- Ba5Pt (Cm): DFT-r2SCAN ρλ along the worst axis 163 ×10⁻¹⁶ Ω m²
- Rh6IrCu (C2/m): DFT-r2SCAN ρλ along the worst axis 9.14 ×10⁻¹⁶ Ω m²
- NiZn2 (P4/mmm): DFT-r2SCAN ρλ along the worst axis 15.2 ×10⁻¹⁶ Ω m²
- Cs3ThPu2Se6 (C2/m): r2SCAN+rVV10 ρλ along the worst axis 490 ×10⁻¹⁶ Ω m², current spin polarization 100 %
- Ni7GaSi2 (I4/mmm): DFT-r2SCAN ρλ along the worst axis 19.1 ×10⁻¹⁶ Ω m²
- Ca3Pd (Cmcm): DFT-r2SCAN ρλ along the worst axis 40.5 ×10⁻¹⁶ Ω m²
- Ca3Ni2Zn3 (Pnma): DFT-r2SCAN ρλ along the worst axis 41.2 ×10⁻¹⁶ Ω m²
- Ba4AuIn3 (P4/mmm): DFT-r2SCAN ρλ along the worst axis 47.2 ×10⁻¹⁶ Ω m²